{"formula": "S at the Σ7(111) twist GB in fcc Cu", "case": "one segregated atom for every 1.16 nm² of boundary", "xc": "RPBE", "remark": "the same calculation in r2SCAN missed its lab check", "segregation energy at the preferred site with respect to the substitutional position in bulk Cu (negative = exothermic) [eV]": -0.44}